Computed values

r²SCAN+rVV10 run on YbCaCs2As2 [#115] finished: reflectance (λ = 450 nm) = 29 %, reflectance (λ = 550 nm) = 24 %, reflectance (λ = 633 nm) = 20 %, reflectance (λ = 650 nm) = 20 %
r2SCAN run on Fe2CuAl [I4/mmm] finished: average QTAIM atomic volume of Fe = 13.1 Å^3, average QTAIM atomic volume of Cu = 14.8 Å^3, average QTAIM atomic volume of Al = 7.6 Å^3